According to PBEsol, LiMgPtP (F-43m) has a D(E) averaged from about 0.2 eV below to about 0.2 eV above E<sub>F</sub> of 0.128 states/eV per atom.
According to HSE06, SnSe (P6<sub>3</sub>mc, no. 186) (lattice parameters set to GeSe values) has a D(E) averaged from about 0.2 eV below to about 0.2 eV above E<sub>F</sub> of 0.270 states/eV per atom.
According to PBEsol, Ti<sub>3</sub>TaN (Pm-3m, no. 221) has a D(E) averaged from about 0.2 eV below to about 0.2 eV above E<sub>F</sub> of 0.549 states/eV per atom, a Voigt–Reuss–Hill shear modulus of 95.69 GPa, a Young's modulus (Voigt–Reuss–Hill average) of 246.2 GPa, a stiffness matrix element C11 of 291.3 GPa, a stiffness matrix element C12 of 142.4 GPa and a stiffness matrix element C44 of 113.2 GPa.
According to PBEsol, Hf<sub>2</sub>NbN<sub>2</sub> (R3m, no. 160) has a D(E) averaged from about 0.2 eV below to about 0.2 eV above E<sub>F</sub> of 0.443 states/eV per atom, a Drude ħω_p (rms average over x, y and z) of 2.774 eV, an in-plane Drude plasma frequency of 2.836 eV, an ω<sub>p</sub> ∥ c of 2.647 eV, an orientationally averaged ρλ figure of merit of 20.10 10⁻¹⁶ Ω m² and a basal-plane ρλ of 19.55 10⁻¹⁶ Ω m².
At the HSE06 level, YLuHgO<sub>2</sub> (I4mm, no. 107) (lattice parameters set to YLuAgO<sub>2</sub> values) shows a D(E) averaged from about 0.2 eV below to about 0.2 eV above E<sub>F</sub> of 0.172 states/eV per atom.
At the WC level, FeCuO (P4/nmm, no. 129) (remark: not the ground state) shows a D(E) averaged from about 0.2 eV below to about 0.2 eV above E<sub>F</sub> of 0.653 states/eV per atom, a spin polarisation in the vicinity of the Fermi level of -33.37 % and a maximum site-projected spin moment of 2.831 μ_B.
According to HSE12s, VCuAu<sub>2</sub> (I-4m2, no. 119) (remark: not the ground state) has a D(E) averaged from about 0.2 eV below to about 0.2 eV above E<sub>F</sub> of 0.394 states/eV per atom, a spin polarisation in the vicinity of the Fermi level of 25.08 % and a maximum site-projected spin moment of 2.951 μ_B.
According to r2SCAN+D3(BJ)+SOC, Y<sub>3</sub>Cd<sub>2</sub>Ag (P4/mmm, no. 123) has a D(E) averaged from about 0.2 eV below to about 0.2 eV above E<sub>F</sub> of 0.733 states/eV per atom.
At the PBEsol+SOC level, PdNO2F6 (Cmmm) (at 1.5 GPa) shows a D(E) averaged from about 0.2 eV below to about 0.2 eV above E<sub>F</sub> of 0.614 states/eV per atom, a maximum site-projected spin moment of 0.332 μ_B and a magnitude of the largest atomic orbital magnetic moment of 0.082 μ_B.
At the mBEEF level, Ta<sub>2</sub>Se<sub>3</sub> (P2<sub>1</sub>/m, no. 11) (+2.4% biaxial strain parallel to (100)) shows a D(E) averaged from about 0.2 eV below to about 0.2 eV above E<sub>F</sub> of 0.426 states/eV per atom.
At the r2SCAN-L level, FeGaSi (F-43m, no. 216) (remark: doubtful: a missing or small moment may come from starting with too little spin, or none) shows a D(E) averaged from about 0.2 eV below to about 0.2 eV above E<sub>F</sub> of 0.832 states/eV per atom and an avg. Fermi velocity v<sub>F</sub> of 4.180 10⁵ m/s.
At the HSE06 level, PtCu<sub>4</sub> (I4/m, no. 87) shows a D(E) averaged from about 0.2 eV below to about 0.2 eV above E<sub>F</sub> of 0.237 states/eV per atom.
At the PBEsol level, Ti<sub>3</sub>Fe (Immm, no. 71) shows a D(E) averaged from about 0.2 eV below to about 0.2 eV above E<sub>F</sub> of 1.075 states/eV per atom, an avg. Fermi velocity v<sub>F</sub> of 2.425 10⁵ m/s, a Voigt–Reuss–Hill shear modulus of 69.02 GPa, a Young's modulus (Voigt–Reuss–Hill average) of 179.1 GPa, a Poisson's ratio from the Hill-averaged bulk and shear moduli of 0.298 and a longitudinal acoustic velocity (polycrystalline average) of 6.450 km/s.
According to v2-sregTM, V<sub>2</sub>TaNbN<sub>4</sub> (P3m1, no. 156) has a D(E) averaged from about 0.2 eV below to about 0.2 eV above E<sub>F</sub> of 0.583 states/eV per atom.
According to PBEsol+SOC, VRuGe (P-6m2, no. 187) has a D(E) averaged from about 0.2 eV below to about 0.2 eV above E<sub>F</sub> of 0.746 states/eV per atom and an avg. Fermi velocity v<sub>F</sub> of 3.940 10⁵ m/s.
At the optPBE-vdW level, Mo2AlRh (I4/mmm) shows a D(E) averaged from about 0.2 eV below to about 0.2 eV above E<sub>F</sub> of 0.633 states/eV per atom and an avg. Fermi velocity v<sub>F</sub> of 5.195 10⁵ m/s.